| Crystal | Symmetry | Case | Method | Remark | Vertical distance of hydrogen above the slab's uppermost atom [Å] | Minimum distance between adsorbed H and its nearest Ru neighbor [Å] |
|---|---|---|---|---|---|---|
| ruthenium | P6_3/mmc, hexagonal | substrate-free layer, 0.7 nm thick, parallel to the (10-10) plane, 6-layer slab, Ru-terminated on both sides with an as-cut outer interlayer spacing of 0.78 Å, ordered H adlayer on the top surface at 8.7 atoms/nm² | r2SCAN | magnetic here, unlike the bulk, perhaps spuriously | 1.18 | 1.80 |